compound & case & theory & remark & ionization energy [eV] \\
\hline
Mo$_3$S$_4$Se$_2$ & sheet & PBE0@PBE & doubtful & 5.93 \\
germanium disulfide (GeS$_2$) & sheet, uniaxial strain of -1.5% in the sheet plane, transverse to the shortest primitive vector & WC & - & 5.41 \\
tin selenide (SnSe) & sheet & PBE & doubtful: the cell's symmetry or starting geometry may have kept it from a lower structure & 4.25 \\
BiSbSTe$_2$ & sheet & PBEsol & - & 5.18 \\